Crystal & Symmetry & Theory & Result \\
\hline
Y$_{3}$SnSe$_{6}$ & #36 & r2SCAN+rVV10 & electric field gradient V$_{zz}$ at Sn 4.61 ×10²¹ V/m²; Sn quadrupolar asymmetry parameter η$_{Q}$ 0.60 \\
C$_{4}$H$_{4}$N$_{8}$ & #14 & r2SCAN+rVV10 & C–H nearest-neighbor distance 1.07 Å; NN N–N separation 1.25 Å \\